Calculated properties

When cubic LaCeBe26 in F432, #209 is calculated with DFT-r2SCAN, the mean Bader charge (La) is 1.32 e, the mean Bader charge (Ce) is 1.36 e and the mean Bader charge (Be) is -0.10 e.